First-principles data

We ran PBEsol on a neutral missing strontium atom (5-fold site) in hexagonal Sr<sub>3</sub>Ca<sub>2</sub>Al<sub>5</sub>Sn in P-6m2, #187 (33-atom cell, chemical potentials of the pure elements) and found that its defect formation energy is 2.3 eV.
When a silver-for-gold substitution in tetragonal ZrAu in P4/nmm, #129 (1 out of 16) is calculated with r²SCAN+SOC, the electronic density of states near the Fermi level (within about 0.4 eV) is 0.515 states/eV per atom.
When the orthorhombic Ga<sub>5</sub>NP<sub>4</sub>(100) surface in Imm2, #44 (d<sub>slab</sub> = 7.4 Å) is calculated with HSE06@PBE, the E<sub>vac</sub> − E<sub>VBM</sub> is 6.1 eV.
We ran HSE06 on the monoclinic PdNiGe<sub>2</sub>(010) surface in P2<sub>1</sub>/m, #11 (d<sub>slab</sub> = 3.5 Å) (remark: doubtful: it includes the strain energy of another functional's geometry) and found that its specific surface energy is 1.2 J/m^2.
When the (110) surface of Ag9Cu in Pmmm (4.6 Å film) is calculated with LDA, the electronic density of states near the Fermi level (within about 0.2 eV) is 0.286 states/eV per atom.
When a hafnium-for-vanadium substitution in monoclinic Na<sub>3</sub>VF<sub>6</sub> (1 out of 4) is calculated with r²SCAN, the net spin magnetization integrated over the cell is 7 μ_B and the largest on-site spin moment is 1.929 μ_B.
When monoclinic Co<sub>2</sub>Au<sub>10</sub>InSn<sub>3</sub> in Cm, #8 is calculated with PBEsol, the net magnetization is 0.2 μB/atom.
When the orthorhombic BeGeN<sub>2</sub>(100) surface in Pna2<sub>1</sub>, #33 (d<sub>slab</sub> = 12.9 Å) is calculated with optB86b-vdW, the E<sub>vac</sub> − E<sub>CBM</sub> is 4.2 eV.
We ran r²SCAN on a gallium-for-aluminum substitution (site 3 of 3) in monoclinic FeCo<sub>6</sub>Al<sub>5</sub> in C2/m, #12 (1 out of 15) and found that its substitution energy is 0.7 eV.
We ran r²SCAN on the (010) surface of Pt5Cu7 in C2/m (8.1 Å film) and found that its electronic density of states near the Fermi level (within about 0.2 eV) is 0.610 states/eV per atom.
When triclinic Ca<sub>3</sub>Bi<sub>3</sub>As<sub>2</sub>PSe<sub>2</sub>S in P1, #1 is calculated with AM05 (remark: doubtful: it includes the strain energy of another functional's geometry), the E<sub>form</sub> is -0.9 eV per atom.
We ran SCAN+rVV10 on Sn2HgBi2 in P-1 and found that its electronic density of states near the Fermi level (within about 0.2 eV) is 0.451 states/eV per atom.
We ran optB86b-vdW+U on orthorhombic CuGeO3 in Pmma (remark: not the ground state) and found that its largest on-site spin moment is 0.761 μ_B.
When a neutral H interstitial in Pt7Cu5 in Pmm2 (36-atom cell) is calculated with optB86b-vdW, the electronic density of states near the Fermi level (within about 0.4 eV) is 0.726 states/eV per atom.
When neutral interstitial oxygen in trigonal Sr<sub>3</sub>NbFe<sub>2</sub>O<sub>9</sub> in P-3m1, #164 (cell size N<sub>atoms</sub> = 45) is calculated with r²SCAN, the electronic density of states near the Fermi level (within about 0.4 eV) is 0.175 states/eV per atom, the spin polarization near E<sub>F</sub> is 8.65 %, the net spin magnetization integrated over the cell is 26.63 μ_B and the largest on-site spin moment is 3.733 μ_B.
We ran PET-OMAD-S (machine-learned potential) on the tetragonal V<sub>8</sub>Ir(100) surface in I4/mmm, #139 (d<sub>slab</sub> = 17.8 Å) and found that its specific surface energy is 3.0 J/m^2.